| crystal | symmetry | case | theory | remark | result |
|---|---|---|---|---|---|
| TaCl5 adsorbed on amorphous Al2O3 with 7.2 OH per nm² | - | coverage 0.90 per nm², intact | ωB97M-V//r2SCAN+rVV10 | not checked against measurements; one small patch, and a learned potential made the glass; the surface is metastable, as it has a lower form; a bond of the surface opens | adsorption energy, negative when adsorption is favourable -2.34 eV |
| oxygen-vacancy–sulfur complex near the amorphous SiO2/amorphous InGaZnO4 interface (model no. 2) | - | 6.6 Å into the amorphous InGaZnO4 from interface 1 | r2SCAN | one site in one model; a nearby site is lower; a lower state of another sort isn't counted; a lower structure may be missing; not checked against measurements | passivation reaction energy (negative if exothermic) exchanging atoms with orthorhombic S8 (Fermi level at mid-gap of amorphous InGaZnO4) -1.11 eV; reaction energy of defect + H2S → passivated defect + H2 (negative if exothermic), Fermi level at mid-gap of amorphous InGaZnO4 -0.83 eV |
| gas-phase ion-pair formation e⁻ + tBuCHO → (CH3)3CCO⁺ + H⁻ + e⁻ | - | parent molecule: 2,2-dimethylpropanal | B2GP-PLYP-D3(BJ)//ωB97X-D3(BJ) | not checked against measurements | thermochemical threshold at 0 K 9.56 eV |
| gas-phase dissociative electron attachment e⁻ + ZrCl2(OMe)2 → ZrCl2(OMe)⁻ + OCH3 | - | - | ωB97M-V//ωB97X-D3(BJ) | not checked against measurements | thermochemical threshold at 0 K 3.93 eV |
| low-density amorphous InGaZnO4 (5.53 g/cm³) | - | O atom (bonded to 3 In and 1 Ga at 1.78 to 2.43 Å), defect-free, quenched sample 3 | HSE06 on r2SCAN geometries | such values missed their lab check; a learned potential made the glass | C_Q(¹⁷O) -3.54 MHz |
| the fifth transition state in the aqueous cleavage of the Si-N bond of Si(NH2)3-NHSiH3 (a cluster model of silicon nitride) by OH⁻ with N(CH3)4⁺ | - | 3 further explicit waters, etchant at 1 mol/L, its parts already together, associative path; at this point: Si-N breaks | B3LYP-D4/C-PCM | - | distance between the central Si and the leaving N 2.699 Å; absolute value of the imaginary frequency 52 cm^-1 |
| freestanding Hf0.5Zr0.5O2 membrane with (011) faces and 8 cation layers, derived from the polar oIII polymorph (Pca2_1) | - | polar axis c, Hf and Zr in alternate planes, with 1 × (3 O replaced by 2 N) on each face per 37 Å² cell | r2SCAN on r2SCAN+rVV10 geometries | not checked against measurements; includes the effect of the field from its faces' net charge; rough, as the bare film leaves this phase | substitution energy relative to the bare film per 3 O replaced with 2 N, with NH3 as reactant and H2O as product (negative if favourable) 5.009 eV |
| monoclinic hafnium oxide | - | B substituting for Hf (B_{Hf}), charge 0, spin 1/2, about C1 symmetry, nucleus: Hf with 7 O at 2.03 to 2.23 Å, 2.23 Å from the atom with the most spin | DD-PBE0 on HSE06 geometries | the isotropic part lacks core polarization | ¹⁷⁷Hf isotropic hyperfine parameter a_iso -10.5 MHz; ¹⁷⁷Hf anisotropic hyperfine parameter b (A∥ = a + 2b) -0.69 MHz |
| cleavage of the In–As bond by HBr in water for the InCl2(H2O)-AsH2 cluster model of InAs | - | 3 further explicit waters, etchant at 1 mol/L, its parts already together, a path on which the metal first binds the new group | B3LYP-D4/C-PCM | this method missed its lab check; the metal has fewer neighbors than in many solids, so may react far more easily than its film; the metal may hold too few waters; ωB97M-V's barriers on metals are below measured ones | Gibbs free energy at 25 °C of the upper point relative to the lower point (points taken from the ωB97M-V barrier) 45.5 kJ mol⁻¹ |
| bare Ru(0001) slab | - | reaction TiCl4 → TiCl3* + Cl*, 1.01 nm² cell | RPBE//r2SCAN+rVV10 | r2SCAN+rVV10 missed its lab check on barriers; a higher saddle may lie on the way; other bonds change too | activation barrier from the adsorbed state 0.15 eV; ΔE_TS (vs. separated reactants) -0.75 eV |
| beta-Si3N4 | P63/m | C on Si's site next to a vacancy of N, charge -2, spin 1/2, on the N site with 3 Si at a mean 1.74 Å, about C1 symmetry, nucleus: Si with 4 N at 1.73 to 1.76 Å, 2.9 Å from the atom with the most spin | HSE06 | the isotropic part lacks core polarization | ²⁹Si HFC A_xx (principal value of smallest magnitude) -20.2 MHz; intermediate-magnitude principal value of the ²⁹Si hyperfine tensor -20.9 MHz; silicon-29 hyperfine interaction along the principal axis of strongest coupling -27.3 MHz |
| wurtzite GaN | P63mc | O on N's site next to interstitial F, charge +1, spin 1/2, about C1 symmetry, nucleus: Ga with 4 N at 1.95 to 1.96 Å, 2.7 Å from the atom with the most spin | HSE06 | this charge is never the stable one; the isotropic part lacks core polarization | smallest-magnitude principal value of the ⁶⁹Ga hyperfine tensor -24.0 MHz; ⁶⁹Ga principal hyperfine coupling constant (second largest in magnitude) -25.6 MHz; principal value of A(⁶⁹Ga) with the greatest magnitude -26.5 MHz |
| GeH(SiH3)(OH)-H + H2O2 reaction (aqueous Ge-H oxidation, cluster model of SiGe) | - | 3 further explicit waters, etchant at 1 mol/L, one-step oxidation | r2SCAN-D4/SMD//B3LYP-D4 | this method missed its lab check; the change with temperature is unreliable; B3LYP-D4 and ωB97M-V disagree, so the saddle may be misplaced; ωB97M-V's barriers for Ge and SiGe are far above those from measured etch rates | common logarithm of the transition-state theory (TST) rate per bond per second in 1 molar etchant at 80 °C -0.9 |
| monoclinic zirconia | P2_1/c, #14 | Ge–F complex (Ge_{Zr}–F_{i}), charge -3, atom: O with 1 Ge at 1.94 Å, 2 Zr at 2.07 to 2.12 Å and 1 F at 2.47 Å, 1.9 Å from the defect | r2SCAN | - | net Bader charge on O in the ground state -1.30 e; change in O Bader charge relative to the perfect crystal 0.00 e |
| bond scission of adsorbed CHNH2 that gives NH2* and CH* on the Al-terminated (110) surface of Al3Ti | - | - | RPBE//rev-vdW-DF2 | - | activation energy (E_a) relative to the adsorbed reactant state 0.55 eV |
| CaRu2P2 | I4/mmm | r2SCAN structure | r2SCAN | - | average Fermi velocity 6.71 ×10⁵ m/s |
| gaseous (tert-butylimido)tris(ethylmethylamido)tantalum (Ta(NtBu)(NEtMe)3) | - | Ta atom (bonded to 4 N), isolated molecule | PBEsol ΔSCF on r2SCAN+rVV10 geometries | its lab check passed, but lacked some of these elements; less sure for a transition metal in a compound | Ta 4f7/2 BE shift from Ta with 5 bonded Cl neighbors in TaCl5 vapor -4.70 eV |
| the reaction CHC* → CH* + C* on Mo(111) | - | - | r2SCAN+rVV10//rev-vdW-DF2 | not checked against measurements | ΔE_rxn (species adsorbed separately) 0.49 eV |
| gaseous MoBr | - | name: molybdenum monobromide | ωB97X-D3(BJ) | - | q_Hirshfeld(Mo) 0.31 e; q_Hirshfeld(Br) -0.31 e; net Hirshfeld spin population at the Mo site 4.85; net Hirshfeld spin population at the Br site 0.15 |
| rutile titanium dioxide | - | Ag substituting for Ti (Ag_{Ti}), net spin 0 μB at charge +1 and 1 μB at charge 0 | r2SCAN | the same atoms are lower as another defect; depends on the cell's size; such values missed their lab check | Franck–Condon energy E_FC in final charge state +1, from the ground-state geometry of initial charge state 0 0.60 eV; Huang–Rhys factor in charge state +1, starting from the geometry of charge state 0 9.4; accepting-mode phonon energy ħΩ for charge state +1, along the +1/0 configuration coordinate 52 meV; Franck–Condon energy E_FC in final charge state 0, from the ground-state geometry of initial charge state +1 0.72 eV; Huang–Rhys factor in charge state 0, starting from the geometry of charge state +1 11; accepting-mode phonon energy ħΩ for charge state 0, along the +1/0 configuration coordinate 55 meV |
| α-quartz silica | - | H–O complex (H_{i}–O_{i}), charge 0, spin 1/2, about C1 symmetry, nucleus: H with 1 O at 0.98 Å, part of the defect, 0.98 Å from the atom with the most spin | HSE06 | - | smallest-magnitude principal value of the ¹H hyperfine tensor 20.6 MHz; middle principal ¹H HFC value by magnitude -67.6 MHz; ¹H HFC A_zz (principal value of largest magnitude) -105 MHz |
| one Al atom on free-standing monolayer 1H-TaS2 with one S vacancy in the upper face | - | - | RPBE on rev-vdW-DF2 geometries | the same calculation in r2SCAN+rVV10 missed its lab check | E_ads at the most favorable site, referenced to the isolated atom, positive for binding 2.86 eV; transition-state energy relative to the isolated atom, for passage through the sheet 0.12 eV; relative energy of the deepest site (zero: adatom on pristine sheet) 0.05 eV; energy relative to an adatom on the pristine sheet at the transition state for passing through 3.03 eV |
| gaseous dichlorobis(cyclopentadienyl)hafnium (HfCp2Cl2) | - | Cl atom (bonded to Hf; one of 2 alike), isolated molecule | r2SCAN ΔSCF on r2SCAN+rVV10 geometries | its lab check passed, but lacked some of these elements | Cl 2p3/2 photoelectron peak position on a vacuum-referenced binding-energy scale calibrated with one experimental line 204.20 eV; Cl 2p3/2 core-level shift (CLS) from the line of Cl bound to H in gas-phase HCl -3.19 eV; initial-state component of the Cl 2p3/2 binding energy shift with respect to Cl bound to H in gaseous HCl -1.52 eV; screening term in ΔE_B(Cl 2p3/2) relative to H-bound Cl in HCl(g) -1.67 eV |
| Co–Pt pair (neutral atoms, isolated) | - | lowest electronic state found, the interaction energy over the bare nuclei's repulsion | scalar-relativistic r2SCAN | not checked against measurements | Coulomb screening factor for atoms 0.8 Å apart 0.0111; Coulomb screening factor for atoms 0.9 Å apart 0.00729 |
| Ir(111) with a quarter monolayer of O adsorbed at fcc hollows in a (2×2) pattern | - | C atom (in C9H15Pt; bonded to 3 H and Pt; 5.4 Å above the adsorbate-free surface's top heavy atom) of the adsorbed product of the step Pt(MeCp)Me3 → C9H15Pt* + H* (Pt(MeCp)Me3 dissociates at a C-H bond of the ring's methyl), coverage 0.98 per nm² | PBEsol ΔSCF on r2SCAN+rVV10 geometries | not checked against measurements; the product may have lower forms; a charge-transfer final state, so the main line may lie higher | C 1s core-level shift with respect to C bound to 3 H and Pt in gaseous Pt(MeCp)Me3 after adding the adsorbate-free surface's work function 0.46 eV |
| isolated Cu adatom on Cu(111) with 0.25 ML of Ti substituted into the surface layer | - | - | r2SCAN+rVV10 | not checked against measurements; the added element's arrangement is assumed | surface migration energy by the hopping mechanism, easiest direction 0.503 eV; exchange diffusion barrier with a surface atom 0.723 eV |
| Hf0.5Zr0.5O2 (Pca2₁) doped with Ti at 6.25% of the cation sublattice | - | (111) film at -1% biaxial strain, one quasi-random Hf15Zr15Ti2O64 cell | LDA | not checked against measurements | direction-averaged clamped-strain static permittivity 23.6; low-frequency dielectric constant along the growth direction at constant strain 24.4; tr(ε_∞)/3 5.49; static dielectric tensor component ε_11 at fixed strain, with 1 along the long axis a 20.9; ε_22(0), electronic plus ionic, at fixed strain 26.1; clamped static relative permittivity along the polar axis c 23.8 |
| breaking of the silicon–germanium bond of Si(OSiH3)3-GeH3, a cluster mimicking SiGe covered by its native oxide, by the OH⁻ ion in water | - | 3 further explicit waters, etchant at 1 mol/L, associative path | PBE0-D3(BJ)/SMD//B3LYP-D4 | this method missed its lab check; the change with temperature is unreliable; ωB97M-V's barriers for Ge and SiGe are far above those from measured etch rates | common logarithm of the transition-state theory (TST) rate per bond per second in 1 molar etchant at 80 °C 3.5 |
| reactant complex of the gas-phase reaction Ru(C2H5)Cp(CO) + SiH3NHSiH3 → RuH(N(SiH3)2)(C2H5)Cp(CO) | - | singlet; second reactant: a molecular model of an imide bridge; surface modeled: silicon nitride | PW6B95-D3(BJ)//ωB97X-D3(BJ) | not checked against measurements | H − H(separated reactants) at 298 K -34.9 kJ mol⁻¹ |
| aqueous cleavage of the Si-O bond of Si(OH)-O at a corner of the prism Si6O9, on the edge between its two triangles, whose other corners bear H (a cluster model of SiO2) by OH⁻ | - | 3 further explicit waters, etchant at 1 mol/L, associative path | ωB97M-V/SMD//B3LYP-D4 | this method missed its lab check | ΔG of the reactant complex vs. separated reactants (25 °C) -30.2 kJ mol⁻¹; G(TS1) − G(separated reactants) for Si–O bond formation with H transfer at 25 °C 37.0 kJ mol⁻¹; G(adduct intermediate) − G(separated reactants) at 25 °C -12.3 kJ mol⁻¹; relative free energy of TS2 at 25 °C (Si-O cleavage, separated reactants taken as zero) 21.0 kJ mol⁻¹; Gibbs free energy change from the separated reactants to the product complex at 25 °C -33.4 kJ mol⁻¹ |
| a single Cu adatom on one layer of pseudomorphic Au on W(110) | - | - | PBEsol | not checked against measurements; the added element's arrangement is assumed | surface migration energy by the hopping mechanism, easiest direction 0.361 eV; exchange diffusion barrier with a surface atom 0.829 eV |
| Pca21-phase Hf0.5Zr0.5O2 with Nb on 12.5% and vacancies on 3.12% of the cation sites, the vacancies compensating the dopant charge | - | stress-free, one quasi-random Zr14Hf13Nb4O64 cell | LDA | not checked against measurements | a lattice parameter 5.191 Å; b 4.969 Å; cell parameter c 5.003 Å |